Q: What does PBEsol+D3 give for Se2S7 [#1] (remark: doubtful)?
A: The hole conductivity effective mass (directional harmonic mean) is 0.563 m_0.

Task: estimate the DFT-r2SCAN result for an atomically thin sheet of As2Se3.
Answer: CBM depth below vacuum 3.69 eV

Task: estimate the DFT-PBE result for ordered Al0.5In0.5P0.25As0.5Sb0.25 [#65].
Answer: density of states within about 0.4 eV of the Fermi energy 0.427 states/eV per atom

Task: estimate the SevenNet-l3i5 (machine-learned potential) result for TiBiFeRuO6 [#146].
Answer: θD from the mean sound velocity 300.0 K

Q: What does PET-OMAD-S+D3(BJ) (machine-learned potential) give for Na3Cl2I [#164]?
A: The bulk modulus B0 is 26 GPa.

Task: estimate the SevenNet-0 (machine-learned potential) result for a neutral missing O atom (VO) (site 3 of 6) in MgCd3Zn2O6 [#156] (36-atom supercell, referenced to the pure elements).
Answer: E_form 2.61 eV

Task: estimate the DFT (LDA) result for the rock-salt RbBr (110) surface [#225] (t_film = 9.9 Å) (remark: doubtful: it includes the strain energy of another functional's geometry).
Answer: surface energy 0.26 J m⁻²

Q: What does PET-OMat-S (machine-learned potential) give for the CsCl-type CoSi (110) surface (t_film = 9.7 Å)?
A: The surface energy is 0.81 J m⁻².

Q: What does DFT-PBE give for a neutral missing S atom (VS) (5-fold site) in covellite CuS [#194] (36 atoms per supercell)?
A: The density of states within about 0.4 eV of the Fermi energy is 0.377 states/eV per atom.

Q: What does DFT-PBEsol give for CsNiCl3 [P63/mmc]?
A: The lattice parameter a is 7.100 Å and the c is 5.849 Å.
As measured, it has a = 7.17, c = 5.94 Å (BaNiO3 type).

Task: estimate the DFT-PBEsol result for the Fe2PtPd (100) surface [#139] (t_film = 3.8 Å).
Answer: density of states within about 0.2 eV of the Fermi energy 0.955 states/eV per atom, spin polarization near EF -58.74 % and maximum spin magnetic moment on a single atom 3.027 μ_B

Task: estimate the DFT-PBE result for the rock-salt ZrN (001) surface (t_film = 4.6 Å).
Answer: surface energy 1.40 J m⁻²

Q: What does DFT (LDA) give for CdAgZn2 [#225]?
A: The density of states within about 0.4 eV of the Fermi energy is 0.200 states/eV per atom.

Q: What does r2SCAN+rVV10 give for the RbPb2AsBr2 (11-20) surface [#187] (t_film = 6.4 Å)?
A: The surface energy is 0.42 J m⁻².

Q: What does DFT-PBEsol give for the (010) surface of TaVF [Cm] (4.6 Å film) (remark: doubtful: it includes the strain energy of another functional's geometry)?
A: The surface energy is 1.78 J m⁻².

Q: What does revPBE give for the ordered AlP0.5As0.5 (11-20) surface [#160] (t_film = 5.9 Å) (remark: doubtful: it includes the strain energy of another functional's geometry)?
A: The surface energy is 0.74 J m⁻².

Task: estimate the DFT-PBEsol result for the NbPt2 (001) surface [#71] (t_film = 4.2 Å).
Answer: mean nearest-neighbor separation 2.787 Å, separation of the film's two opposite outermost atomic planes 2.884 Å and minimum nearest-neighbour distance 2.787 Å

Task: estimate the PBE+D3 result for a substitutional Zn impurity at the Ga site (ZnGa) (site 3 of 3) in ordered In0.25Ga0.75Se [#156] (1 out of 12) (remark: doubtful: it includes the strain energy of another functional's geometry).
Answer: substitution energy E_sub 0.62 eV

Task: estimate the DFT-PBEsol result for BaTaO3 [#221].
Answer: lattice parameter a 4.073 Å

Q: What does DFT-r2SCAN give for a (11-20) film of ScAlN2 (about 9 Å thick ({110} on the underlying cubic axes))?
A: The VBM depth below vacuum is 3.93 eV.

Q: What does SevenNet-l3i5 (machine-learned potential) give for AlIn5As4Sb2 [#21]?
A: The bulk modulus B0 is 47 GPa.

Q: What does SevenNet-l3i5 (machine-learned potential) give for a substitutional Sb impurity at the Cd site (SbCd) in MgCdZnO3 [#44] (1 out of 5) (remark: doubtful)?
A: The substitution energy E_sub is 0.73 eV.

Task: estimate the DFT-PBEsol result for the (11-20) surface of NiCo2SiGe [P3m1] (7.6 Å film).
Answer: work function 4.90 eV

Q: What does DFT-PBEsol give for Sr2PtAgAs2 [#187] (remark: without LO-TO splitting)?
A: The highest phonon wavenumber at q = 0 (without LO–TO splitting) is 218 cm-1.

Task: estimate the DFT-PBEsol result for a substitutional Ga impurity at the Ge site (GaGe) in ZnGeCSe [#24] (with 12.5% gallium and +3% equibiaxial strain parallel to (100) in the ordered crystal's frame).
Answer: lattice parameter a 4.741 Å, length of lattice vector b 5.256 Å, c 10.92 Å and per-atom volume change ΔV/V0 -0.149 %

Task: estimate the DFT (LDA) result for a sheet of Sn2S3Se [Pmc21] (2 layers) (remark: doubtful).
Answer: VBM depth below vacuum 6.61 eV

Task: estimate the DFT (LDA) result for the (001) surface of arsenopyrite-type RuSbTe [P21/c] (6.1 Å film).
Answer: CBM depth below vacuum 4.87 eV

Task: estimate the PET-OMat-S (machine-learned potential) result for the zinc-blende InP (110) surface [#216] (t_film = 10.5 Å).
Answer: surface energy 0.59 J m⁻²
Experimentally, it has a surface energy of 0.86 J/m² (single crystal, (110) face, indentation bend fracture).

Q: What does r2SCAN+rVV10 give for an atomically thin sheet of TiPtSe3Te [#6] (number of layers: 2) (remark: doubtful: the gap is so narrow that the bands may be crossed or inverted)?
A: The calculated bandgap energy is 0.03 eV.

Task: estimate the DFT-r2SCAN result for SrTe2O6 [#63].
Answer: direction-averaged optical dielectric constant 4.108 and isotropically averaged refractive index n(λ → ∞) 2.027

Q: What does DFT-PBEsol give for ordered Cd0.25Hg0.25Zn0.5S [#8]?
A: The bulk modulus B0 is 67 GPa.

Task: estimate the DFT-r2SCAN result for a neutral missing La atom (VLa) (site 2 of 2) in La2HfWO8 [#7] (24 atoms per supercell).
Answer: calculated widest band gap in the vicinity of the Fermi level 2.576 eV and calculated energy gap between occupied and unoccupied states 0.000 eV